First-principles data

Formula  System  Functional  Remark  Binding energy Eb of the zirconium 3d5/2 level with respect to the vacuum level of the surface without adsorbates (calibrated to one measured line) [eV]
OH-terminated m-ZrO2(-111) (4.5 bridging OH nm⁻²)  Zr atom (in C7H12NZr; bonded to H, N and 5 C, and to 2 O of the surface) of the adsorbed product of the step O-Zr(C5H5)(NMe2)2* → O-ZrH(C5H5)(NMe2)* + MeN=CH2 (earlier: ZrCp(NMe2)3 binds at O-H and loses NMe2 as HNMe2), coverage 0.75 × 10¹⁴ cm⁻²  r2SCAN ΔSCF on r2SCAN+rVV10 geometries  its lab check passed, but had no case like this; its calibration, in a metal, may not carry over; the product may have lower forms; less sure for a transition metal in a compound  185.42